Simulation summary

According to PBE+D3, a two-dimensional (2D) nanosheet of GaSe (gallium selenide) (under +2% of biaxial strain in its plane) has an IP of 5.8 eV.

According to SevenNet-l3i5 (machine-learned potential), BaSrSnTiO₆ in Pmm2 has a heat of formation of -2.7 eV/atom.